{"compound": "BaClO2Sb", "space_group": "Cmcm", "system": "antimony on the barium site (Sb_Ba)", "method": "r²SCAN with HSE06 band edges", "remark": "further charges may be stable", "transition level above valence band (+1/-1) [eV]": 2.89, "transition level below conduction band (+1/-1) [eV]": 1.09}